Calculated properties

| compound | symmetry | case | theory | result |
|---|---|---|---|---|
| In2SnSe | I-42d | (110) surface | r2SCAN+rVV10 | valence band maximum below the vacuum level 4.7 eV |
| pyrite-type ZnSe2 | Pa-3 | - | r2SCAN+rVV10 | net spin moment 0.0 μB per atom |
| tetragonal Al2PSb | I-42d | - | r²SCAN | modulus of rigidity (G) 41 GPa; Young modulus 103 GPa |
| monoclinic CuInMgTe3(11-2) surface | Cm | - | r2SCAN+rVV10 | surface energy σ 0.5 J/m2 |
| murdochite-type Mg6MnO8 | - | - | r2SCAN+U | largest atomic magnetic moment 2.65 Bohr magnetons; saturation magnetization 0.00 T; FM stabilisation energy against the most favourable competing order -2 meV per magnetic atom |
| Ca3Fe3(AsO4)4 | P21/c | - | r2SCAN+U | net spin moment 0.0 μB per atom |
| HgZn2S3 | Fdd2 | - | r2SCAN+rVV10 | compression modulus 74 GPa |
| orthorhombic AsMg2N3 | Cmc21 | - | r²SCAN | average volume per atom 12 Å³/atom |